the gas-phase dissociation C2F5I⁻ → C2F5⁻ + I, parent molecule: pentafluoroiodoethane
functional: ωB97M-V//ωB97X-D3(BJ)
remark: not checked against measurements
E_diss at 0 K: 1.63 eV

CoCl(NH₂)⁻(g) → Co(NH₂)(g) + Cl⁻(g)
functional: ωB97M-V//ωB97X-D3(BJ)
remark: not checked against measurements; spin-contaminated
E_diss at 0 K: 2.59 eV

O atom loss from gas-phase BOBr⁻ to give BBr⁻
functional: ωB97M-V//ωB97X-D3(BJ)
remark: not checked against measurements
E_diss at 0 K: 8.55 eV

gas-phase dissociation In(MeCp)⁻ → In⁻ + MeCp
functional: ωB97M-V//ωB97X-D3(BJ)
remark: not checked against measurements; an atom's spin-orbit lowering may be too small; more diffuse functions might bind the anion more; the ion is at best metastable
E_diss at 0 K: 2.55 eV

cleavage of free SiFI₂⁺ into SiI₂ and F with the charge retained on the F fragment
functional: ωB97M-V//ωB97X-D3(BJ)
remark: not checked against measurements
E_diss at 0 K: 14.51 eV

gas-phase dissociation ZnCl2(PH3)⁺ (in loosely held pieces) → ZnCl2 + PH3⁺
functional: ωB97M-V//ωB97X-D3(BJ)
remark: not checked against measurements; DFT may falsely share the charge between the ion's pieces
E_diss at 0 K: 0.65 eV

gas-phase dissociation AlEt⁺ → Al⁺ + C2H5
functional: ωB97M-V//ωB97X-D3(BJ)
remark: not checked against measurements
E_diss at 0 K: 1.05 eV

the gas-phase dissociation GeMe(NH2)3⁺ → Ge(NH2)3 + CH3⁺
functional: ωB97M-V//ωB97X-D3(BJ)
remark: not checked against measurements
E_diss at 0 K: 4.70 eV

cleavage of free IrH(CO)₂⁺ into Ir(CO)₂ and H with the charge retained on the H fragment
functional: ωB97M-V//ωB97X-D3(BJ)
remark: not checked against measurements; includes a large, rough spin-orbit shift
E_diss at 0 K: 8.20 eV

gas-phase dissociation HfCpF⁺ → HfF⁺ + Cp
functional: ωB97M-V//ωB97X-D3(BJ)
remark: not checked against measurements; spin-contaminated
E_diss at 0 K: 4.89 eV

gas-phase dissociation Ru(acac)(CO)⁻ → Ru(CO)⁻ + acac, acac: acetylacetonato
functional: ωB97M-V//ωB97X-D3(BJ)
remark: not checked against measurements; a ground state's spin is unsure
E_diss at 0 K: 4.01 eV

the gas-phase dissociation SnFCl2⁺ → SnFCl⁺ + Cl
functional: ωB97M-V//ωB97X-D3(BJ)
remark: not checked against measurements
E_diss at 0 K: 3.09 eV